amorphous In-Ga oxide (In:Ga = 1:2), In atom (with a share of the trapped electrons; neighbours O at 2.11, 2.14, 2.14 and 2.60 Å; nearest metal In at 2.75 Å; 3.91 Å from the defect) at an O vacancy holding one H (charge -1; as H on metal; the missing O was bonded to 4 Ga; nearest metals Ga at 1.7 Å, Ga at 2.0 Å, Ga at 2.2 Å, Ga at 2.2 Å and Ga at 3.3 Å) / HSE06 on r²SCAN geometries (remark: such values missed their lab check, which had only other elements; a learned potential made the glass; it may ionize in a larger cell; metals trap two of the electrons, and in HSE06 such forms are almost never as stable as charge +1) / C_Q(¹¹⁵In): -231 MHz / electric field gradient asymmetry parameter: 0.67
gallium arsenide [F-43m, cubic], P on As's site at the extrinsic stacking fault on (111), q = 0 / HSE06 on r²SCAN geometries (VASP) (remark: not checked against measurements) / segregation energy at the site closest to the fault plane (negative = bound): -0.001 eV
organosilicate glass (SiCOH) with two methyl groups to three Si (modelled as Si27C18O45H54), one triplet O2 molecule, at one cell's lowest site, centred 2.62 Å from the nearest atom of the undisturbed glass, closest contact O to H 2.61 Å / r²SCAN on r²SCAN+rVV10 geometries (remark: not checked against measurements; the glass is a bond-switching model; the search can miss sites where the gas takes an electron or reacts) / solution energy E_sol (gas-phase reference, negative = bound): -0.04 eV
InF3 (01-12) surface, reaction In* + 3 F* + CO(g) → In vacancy + InF3(CO)(g) at a top In atom (originally bonded to 6 F), 1.17 nm² surface cell / HSE06-D3(BJ)//r²SCAN+rVV10 (remark: not checked against measurements) / overall reaction energy per removed atom: 4.36 eV
amorphous HfO2 with 6.7 OH per 100 Å² of surface, reaction O-H* + HfCpCl3 → O-Hf(C5H5)Cl2* + HCl (HfCpCl3 = trichloro(cyclopentadienyl)hafnium) at a full inhibitor layer of (dimethylamino)trimethylsilane (bound by SiMe3(NMe2) + H* → SiC3H9* + C2H7N; 2.5 per nm²), less one molecule per cell,, 1.19 nm² periodic slab, gas held at 10 Pa / transition-state theory on HSE06-D3(BJ)//r²SCAN+rVV10 (remark: not checked against measurements; one patch of a glass that a learned potential made; with estimated vibrations) / Arrhenius activation energy referenced to the adsorbed state at 250 °C: 1.20 eV / log10(k/s⁻¹) from the adsorbed state at 250 °C: 2.5 / log10 of the backward rate constant (s⁻¹) at 250 °C: 10.7 / log10 γ (γ = reaction probability per collision) at 250 °C: -2.6
amorphous In-Ga-Zn-O (In:Ga:Zn = 2:1:1), O atom (bonded to 1 In and 2 Ga; 2.84 Å from the defect) at an O vacancy (charge 0; the missing O was bonded to 1 In, 1 Ga and 1 Zn; nearest metals Ga at 1.5 Å, In at 1.7 Å, Zn at 2.0 Å, Ga at 3.1 Å and Zn at 3.5 Å) / r2SCAN (remark: such values missed their lab check; a learned potential made the glass) / ¹⁷O NMR quadrupolar coupling parameter C_Q: 5.56 MHz / electric field gradient asymmetry parameter: 0.27
gas-phase reaction TeH(tBu) → Te + isobutane / CCSD(T)//PBE0-D3(BJ) (remark: not checked against measurements; spin-orbit coupling is treated only roughly) / heat of reaction at 298 K (ΔH, negative if exothermic): 76.5 kJ mol⁻¹
IGZO [P2/m, monoclinic], nearest-neighbor N_O–V_O pair, ordered cations, O-site coordination 2 Ga + 2 Zn (2.03 Å mean) and 3 In + 1 Zn (2.12 Å mean), magnetic moment 1 μB at charge +2 and 0 μB at charge +1, metastable structure in charge state +1 / HSE06 (remark: the pair isn't bound at some charges; such values missed their lab check) / reorganization energy in charge state +2, from the optimized geometry of charge state +1: 1.09 eV / Huang-Rhys parameter for charge state +2, from the relaxed geometry of charge state +1: 44 / effective phonon energy ħΩ in charge state +2, along the +2/+1 configuration coordinate: 20 meV / reorganization energy in charge state +1, from the optimized geometry of charge state +2: 1.08 eV / Huang-Rhys parameter for charge state +1, from the relaxed geometry of charge state +2: 41 / effective phonon energy ħΩ in charge state +1, along the +2/+1 configuration coordinate: 22 meV
beryllium–rhodium neutral-atom pair in isolation, lowest-energy state found, zero impact parameter, as a function of c.m. collision energy / scalar-relativistic r²SCAN (remark: not checked against measurements) / distance of closest approach r0 at E = 1 eV: 1.410 Å / distance of closest approach r0 at E = 3 eV: 1.335 Å / distance of closest approach r0 at E = 10 eV: 1.177 Å / distance of closest approach r0 at E = 30 eV: 0.978 Å / distance of closest approach r0 at E = 100 eV: 0.751 Å / distance of closest approach r0 at E = 300 eV: 0.544 Å
ordered Hf0.5Zr0.5O2 [Pc, monoclinic], nearest-neighbor Al_Zr–V_O pair, ordered alloy, lowest-energy configuration for each charge state / DD-r²SCAN (remark: not checked against measurements) / defect relaxation volume for q = 0: -7.5 Å^3
PO* → O* + P* on Mo(321) / RPBE//rev-vdW-DF2 / activation energy from the adsorbed reactant: 0.01 eV
amorphous In-Ga-Zn-O (In:Ga:Zn = 3:1:1), O atom (bonded to 2 In and 1 Zn; 3.27 Å from the defect) at an O vacancy holding one H (charge +1; as H on metal; the missing O was bonded to 2 In and 1 Zn; nearest metals In at 1.9 Å, In at 2.2 Å, Zn at 3.0 Å, Ga at 3.2 Å and In at 3.7 Å) / r2SCAN (remark: such values missed their lab check; a learned potential made the glass; includes a lasting rearrangement of the glass) / ¹⁷O NMR quadrupolar coupling parameter C_Q: 5.05 MHz / electric field gradient asymmetry parameter: 0.49
amorphous InGaO_x (In/Ga = 3/1), O atom (bonded to 2 In and 1 Ga at 1.93 to 2.18 Å), defect-free quenched configuration #4 / LAK on r²SCAN geometries (remark: such values missed their lab check; a learned potential made the glass) / ¹⁷O NMR quadrupolar coupling parameter C_Q: 3.41 MHz
wurtzite Al0.75Sc0.25N with B on 4.17% of the cation sites, stress-free, one quasi-random Al34Sc12B2N48 cell, single domain / HSE06 (remark: the same calculation in r2SCAN+rVV10 missed its lab check) / d33: 15.0 pm/V / d31: -5.5 pm/V / d15: -1.9 pm/V / thin-film piezoelectric coefficient d33,f along c, substrate-clamped: 9.13 pm/V
bare W(100), one impact of a neutral 15 eV He atom, incident along the normal, on a line that passes 0.42 Å from W at the top and 1.76 Å from W 1.5 Å below the top, slab at 0 K, depths below the host's highest atom, negative above it / r²SCAN molecular dynamics (remark: one trajectory, not a mean) / kinetic energy carried by the projectile 0.5 fs into the trajectory: 14.98 eV / kinetic energy carried by the projectile 2.9 fs into the trajectory: 14.91 eV / kinetic energy carried by the projectile 5.3 fs into the trajectory: 14.76 eV / kinetic energy carried by the projectile 7.8 fs into the trajectory: 13.50 eV / kinetic energy carried by the projectile 10.5 fs into the trajectory: 1.80 eV / kinetic energy carried by the projectile 11.9 fs into the trajectory: 6.32 eV
TiAl3 [I4/mmm], slip by [1-10] on (112), between atomic planes 2.29 Å apart / r2SCAN (remark: not checked against measurements) / unstable stacking energy, atoms relaxed laterally as well as along the fault normal: 735 mJ/m² / normalized displacement at the GSFE curve maximum, with sideways relaxation also allowed: 0.65
thermal ALD of Ir on Ir(111) from Ir(CH2CHCH2)3, then O3, doses: 10 Pa for 2 s then 100 Pa for 10 s, with 5 s purges / a mean-field microkinetic model on rev-vdW-DF2 (worse than guessing on published processes) (remark: this model missed its lab check; the precursor already loosens a ligand as it lands; the model has no sink for the precursor's carbon, so any that stays limits growth; saturation is unsure, as dense layers rebuild the surface; rests on which adsorbates are assumed to crowd each other; the precursor may go on decomposing, so the real window may end far lower; the film may be impure) / onset temperature of the ALD window in a scan from 50 to 400 °C: 150 °C
amorphous InGaO_x (In/Ga = 2/1), In atom (neighbours O at 2.17, 2.23, 2.23, 2.25 and 2.29 Å; H at 1.86 Å; nearest metal In at 3.19 Å; 1.86 Å from the defect) at an O vacancy holding two H (charge 0; as two H on metals; the missing O was bonded to 4 In; nearest metals In at 2.1 Å, In at 2.2 Å, In at 2.6 Å, In at 2.6 Å and In at 3.5 Å) / HSE06 ΔSCF on r²SCAN geometries (remark: not checked against measurements; a learned potential made the glass) / EB(In 3d) − ⟨EB(In 3d, defect-free film)⟩: 0.16 eV
h-BN monolayer, free-standing, with a 21.8° tilt grain boundary of 5- and 7-membered rings with like-atom N-N bonds, and one Co atom, where the adatom comes to rest from above, 2D periodic sheet model with 96 atoms / HSE06+rVV10 on r²SCAN+rVV10 geometries (remark: the cell has a second, opposite boundary) / ε_HOMO relative to E_vac on the atom's side: -3.91 eV / LUMO level, with the atom-side vacuum level as zero: -2.05 eV
Al3Ta(110)-Al surface carrying an atomic O adlayer, surface cell area 1.4 nm² / RPBE//rev-vdW-DF2 (remark: not checked against measurements; the surface itself rearranges; at best metastable in rev-vdW-DF2; lies above a mixture of thinner and denser layers in rev-vdW-DF2; may be far too high, as forms that rebuild the surface were set aside) / adsorbate formation energy averaged over the layer, 18.6 nm⁻², with the chemical potential set by O2(g): -3.59 eV / adsorbate formation energy averaged over the layer, 19.4 nm⁻², with the chemical potential set by O2(g): -3.59 eV
TaC/o-HfO2/TaC stack in short circuit ((001)-oriented Pca2_1 film, C-terminated (111) electrodes), 8 cation planes thick, rock-salt TaC strained to fit the film, single domain, polarization counted from cubic fluorite / r²SCAN+rVV10 (remark: not checked against measurements; an electrode reconstructed; an interface reacted) / out-of-plane electric field in the film (negative when opposite to the polarization): 2.5 MV/cm
O-vacancy defect in an a-In-Ga-O film composition of In:Ga = 1:1 (atomic), site-averaged / HSE06 (remark: a learned potential made the glass; not checked against measurements) / lowest single-step vacancy migration energy, charge state +2: 0.75 eV
clean Si(001)-(2×1) surface, band of the symmetric stretch of H bonded to two Si (one mode per cell) at the reacting site after the step Si2H6(g) → Si2H5* + H* (at the two atoms of one dimer (bare Si and bare Ge)), cell area 2.4 nm² / r²SCAN+rVV10 (remark: the product may have lower forms) / wave number (harmonic): 992 cm^-1 / harmonic band position after H → D exchange: 712 cm^-1
amorphous InGaO_x (In/Ga = 1/5), O atom (neighbours Ga at 1.89 Å (which has 4 O), In at 2.20 Å (5 O), In at 2.27 Å (6 O), In at 2.34 Å (6 O); 3.32 Å from the defect) at an O vacancy holding one H (charge 0; as H on metal; the missing O was bonded to 1 In and 2 Ga; nearest metals Ga at 1.9 Å, In at 2.1 Å, Ga at 2.1 Å, Ga at 3.1 Å and Ga at 3.6 Å) / HSE06 on r²SCAN geometries (remark: not checked against measurements; a learned potential made the glass; this form is never the stable one in HSE06) / ¹⁷O isotropic hyperfine coupling constant: -60.3 MHz / smallest-magnitude principal value of the ¹⁷O hyperfine tensor: -51.2 MHz / ¹⁷O HFC tensor principal value of intermediate magnitude: -51.5 MHz / ¹⁷O HFC tensor principal value of greatest magnitude: -78.1 MHz
the aqueous cleavage of the In-P bond of In(OH)2(H2O)-PH2 (a cluster model of InP) by acetic acid, 3 further explicit waters, etchant at 1 mol/L, an alternative to the lowest path found, a path on which the metal first binds the new group / PBE0-D3(BJ)/SMD//B3LYP-D4 (remark: this method missed its lab check; the metal has fewer neighbors than in many solids, so may react far more easily than its film; the metal may hold too few waters; ωB97M-V's barriers on metals are below measured ones) / ΔG‡(25 °C, largest rise from reactants or any earlier minimum): 93.8 kJ mol⁻¹
gas-phase reaction InH2(CF3) → InH2 + CF3 / PBE0-D3(BJ) / d_reactant(In-C), leaving ligand: 2.229 Å / total bond order to the leaving ligand (Wiberg-Mayer analysis): 0.76 / relaxed force constant of the breaking bond: 165 N/m / atoms-in-molecules (AIM) charge on the leaving ligand in the reactant: -0.52 e / ΔE_elec for dissociation into unrelaxed fragments: 286 kJ mol⁻¹
bulk CaF2 [Fm-3m], etch reaction CaF2(s) + CH3COOH(g) → CaF(CH3COO)(g) + HF(g) / ωB97M-V//r²SCAN+rVV10 (remark: only r2SCAN+rVV10 has a lab check's verdict) / overall reaction energy per removed atom: 4.15 eV
Co(cyclo[CCHCHCHCH])(CO)2 adsorbed on Co(0001) / optB88-vdW//rev-vdW-DF2 (remark: the same calculation in rev-vdW-DF2 missed its lab check; some starts fell apart, so it may be short-lived) / E_f (vs. Co(s), CH4(g), H2O(g), H2(g)): 7.62 eV
gas-phase dissociative ionization e⁻ + SbEt → Sb + C2H5⁺ + 2 e⁻ / CCSD(T)//ωB97X-D3(BJ) (remark: not checked against measurements) / 0 K thermochemical threshold energy: 9.92 eV
gaseous MoS2, name: molybdenum disulfide / B2GP-PLYP-D3(BJ)//ωB97X-D3(BJ) (remark: not checked against measurements; spin-contaminated) / vertical IP: 8.66 eV / IP_ad: 8.37 eV / EA_vert: 2.06 eV / adiabatic electron affinity: 2.39 eV / vertical detachment energy (VDE) of the anion: 3.10 eV
amorphous GaZnO_x (Ga/Zn = 1/1), O atom (bonded to 2 Ga and 1 Zn; 3.24 Å from the defect) at an O vacancy (charge +2; the missing O was bonded to 2 Ga and 1 Zn; nearest metals Zn at 2.7 Å, Ga at 2.7 Å, Ga at 3.1 Å, Zn at 3.7 Å and Ga at 3.8 Å) / LAK on r²SCAN geometries (remark: such values missed their lab check; a learned potential made the glass) / ¹⁷O NMR quadrupolar coupling parameter C_Q: 6.45 MHz
amorphous In-Ga-Zn oxide (In:Ga:Zn = 2:1:2), O atom (bonded to 2 In, 1 Ga and 1 Zn; 2.76 Å from the defect) at an O vacancy holding one H (charge +1; as H on metal; the missing O was bonded to 3 In; nearest metals In at 2.1 Å, In at 2.1 Å, In at 2.6 Å, In at 3.3 Å and Zn at 3.5 Å) / HSE06 on r²SCAN geometries (remark: such values missed their lab check; a learned potential made the glass; the sign means little, as η is near 1) / ¹⁷O NMR quadrupolar coupling parameter C_Q: -3.56 MHz